Calculated properties

Crystal, Space group, System, Functional, Remark, Work function [eV], expt.
ordered Ba0.8Sr0.2, -, "(100) film, roughly 11 Å in thickness, a {210} face of the cubic parent, outermost barium substituted with cesium", DFT-PBEsol, -, 2.11, -
CoNiGeSi, "P21, no. 4", "(100) face, 9.0 Å thick", DFT-r2SCAN, -, 4.81, -
MnP-type zirconium monotelluride, "Pnma, no. 62", "(010) face, 7.5 Å thick", DFT (LDA), -, 4.08, -
Ni3Sn4, C2/m, "(001) surface, 5.1 Å film", DFT-PBE, -, 4.33, -
ordered Ta0.5Nb0.5P, "Pc, no. 7", "(010) face, 18.7 Å thick", DFT-PBEsol, -, 3.97, -
NbMoSe4, "Cm, no. 8", "sheet, 2-layer", PBE+D3(BJ), -, 5.52, -
CoPtSi2, "Pmn21, no. 31", "(100) face, 6.8 Å thick", DFT-r2SCAN, -, 4.86, -
ScGe2SbSe5, "P3m1, no. 156", "sheet, 2-layer", DFT-HSE06, "doubtful: the step to a band edge, which was taken from another method's bands, may not hold here", 6.43, -
ZrTa5C6, C2/m, "(100) surface, 9.6 Å film", DFT-r2SCAN, -, 4.08, -
SrAl4, -, "(100) film, ~11 Å thick, outermost Al replaced by In", DFT-PBEsol, -, 3.87, -
niobium monophosphide (NbP), "I41md, no. 109", "(110) face, 4.7 Å thick", DFT-PBEsol, -, 4.76, -
C54-titanium disilicide, -, "(010) face, 6.2 Å thick", DFT-PBE, -, 4.68, TiSi2 (Fddd): work function 3.95 eV